compound & symmetry & system & functional & remark & result \\
\hline
diamond cubic Si & Fd-3m & Pt on Si's site, charge +1, spin 1/2, about C3v symmetry, nucleus: Si with 4 Si at 2.35 to 2.37 Å, 6.04 Å from the atom with the most spin, mean of 3 alike & r2SCAN on HSE06 geometries & - & atomic spin population (Voronoi partitioning) 0.038 electrons \\
zircon-type HfSiO4 & - & B atom occupying a Si lattice site, charge 0, spin 1/2, about Cs symmetry, nucleus: Hf with 8 O at 2.11 to 2.33 Å, 3.94 Å from the atom with the most spin & HSE06 & - & atomic spin population (Voronoi partitioning) 0.000 electrons \\
4H-SiC & P63mc, No. 186 & Cu atom occupying a Si lattice site, 4H polytype, charge -2, spin 1/2, on the hexagonal site of Si, about Cs symmetry, nucleus: Si with 4 C at 1.81 to 1.91 Å, 3.06 Å from the atom with the most spin, mean of 2 alike & PBEsol on HSE06 geometries & - & atomic spin population (Voronoi partitioning) 0.006 electrons \\
α-quartz SiO2 & P3221 & As on Si's site next to N on O's site, charge -1, spin 1/2, about C1 symmetry, nucleus: Si with 4 O at 1.61 to 1.62 Å, 3.14 Å from the atom with the most spin & DD-PBE0 on HSE06 geometries & this charge is never the stable one & atomic spin population (Voronoi partitioning) 0.005 electrons \\
beta-Si3N4 & P63/m & C on N's site, charge 0, spin 1/2, on the N site with 3 Si at a mean 1.73 Å, about C3h symmetry, nucleus: Si with 4 N at 1.73 to 1.74 Å, 3.38 Å from the atom with the most spin, mean of 6 alike & DD-PBE0 on HSE06 geometries & - & atomic spin population (Voronoi partitioning) 0.000 electrons \\
monoclinic HfO2 & P21/c & Na on Hf's site, charge -2, spin 1/2, about C1 symmetry, nucleus: Hf with 7 O at 2.03 to 2.31 Å, 2.04 Å from the atom with the most spin & DD-PBE0 on HSE06 geometries & this charge is never the stable one & atomic spin population (Voronoi partitioning) -0.015 electrons \\
sinoite (Si2N2O) & - & Cu atom occupying a Si lattice site, charge -2, spin 1/2, about C1 symmetry, nucleus: Si with 1 O at 1.57 Å and 3 N at 1.74 to 1.75 Å, 3.02 Å from the atom with the most spin & r2SCAN on HSE06 geometries & - & atomic spin population (Voronoi partitioning) 0.004 electrons \\
ZnGaInO4 & P2/m, No. 10 & pair made of a F interstitial defect and a Mg atom occupying a Zn lattice site, Ga and Zn ordered in rows, charge 0, spin 1/2, about C1 symmetry, nucleus: F with 1 Ga at 1.85 Å and 1 Mg at 1.88 Å, part of the defect, 2.26 Å from the atom with the most spin & HSE06 & a lower, rearranged state exists & atomic spin population (Voronoi partitioning) 0.030 electrons; net s-electron spin within the atom's projector augmented-wave sphere 0.001 electrons; N_p↑ − N_p↓ in the atom's PAW sphere 0.029 electrons \\